DFT results

| compound | space group | system | theory | remark | result |
|---|---|---|---|---|---|
| Ca2Al2Ge2Te | #156 | - | r2SCAN, harmonic | - | r2SCAN frequency of the lowest optical mode at Γ (negative values denote imaginary frequencies) 71 cm^-1; highest Γ-point phonon frequency without LO-TO splitting (r2SCAN) 309 cm^-1; lowest wavenumber of the cell-doubling phonons calculated with r2SCAN (negative if imaginary) 35 cm^-1; wavenumber of the largest imaginary mode at the r²SCAN level (written as negative, 0 if absent) 0 cm^-1; highest frequency in the r²SCAN phonon dispersion 336 cm^-1; phonon DOS centroid (r2SCAN) 177 cm^-1 |
| magnesium zinc beryllium sulfide (MgZn2Be3S6) | #7 | - | r2SCAN, averaged at 300 K, over all directions | - | average effective mass of holes 1.16 m_e |
| barium samarium zinc selenide (BaSm2ZnSe5) | #140 | - | HSE | 4f levels left out | calculated Eg^dir 1.35 eV |
| lanthanum protactinium oxide (La3PaO7) | #63 | - | HSE | - | volume 16.3 A^3/atom |
| Cd4MnTeSe4 | #82 | (210)-oriented surface | r2SCAN+rVV10 | - | electron affinity χ from a semilocal functional 4.67 eV; semilocal IP 5.57 eV |
| Cu2HgSiTe2S2 | #5 | - | HSE | - | calculated band gap 1.01 eV |
| NaWO3 | Im-3 | - | r²SCAN | - | modulus of rigidity (G) 95 GPa; E-modulus 238 GPa |
| bismuth indium iridium oxide (Bi12In19IrO48) | #148 | - | HSEsol | - | calculated Eg^dir 2.56 eV; calculated band gap with SOC 2.23 eV; D_calc 8.25 g/cm3; decomposition energy (negative if stable) 98 meV per atom |
| cesium molybdenum technetium oxide (CsMoTcO7) | #58 | - | r2SCAN+U+rVV10 | - | D_calc 4.71 g/cm3; decomposition energy (negative if stable) 29 meV per atom |
| lithium thorium iodide (Li2ThI6) | #163 | - | r2SCAN+rVV10 | - | D_calc 5.05 g/cm3; decomposition energy (negative if stable) 26 meV per atom; cohesive energy per atom 3.40 eV/atom |
| HfNTe | #12 | - | r²SCAN | - | magnetization M 0.00 μB per atom |
| Hf9Si8N16 | C2/m | - | GGA-PBEsol | - | magnetization M 0.00 μB per atom |